Simulation summary

compound & space group & method & remark & result \\
\hline
SrAu2(SO4)4 & Fddd, orthorhombic & r²SCAN & - & computed min. direct gap 2.27 eV; computed fundamental gap including spin–orbit effects 2.27 eV \\
Ba4In2Te2S5 & P4/mbm, tetragonal & r²SCAN+rVV10 & - & root-mean-square displacement of Ba along one axis at 298 K 0.107 Å; root-mean-square displacement of In along one axis at 298 K 0.105 Å; root-mean-square displacement of Te along one axis at 298 K 0.112 Å; root-mean-square displacement of S along one axis at 298 K 0.111 Å \\
MgGaAlSe4 & I-4 & r²SCAN and r²SCAN+rVV10 & signs depend on the cell's orientation & purely electronic Pockels coefficient r41 -2.28 pm/V; purely electronic Pockels coefficient r63 -2.37 pm/V; purely electronic Pockels coefficient r13 0.26 pm/V; purely electronic Pockels coefficient r51 0.25 pm/V \\
BiGaTe & Pm & r²SCAN+rVV10 & - & averaged Bi self-IFC 102 N/m; averaged Ga self-IFC 116 N/m; averaged Te self-IFC 106 N/m \\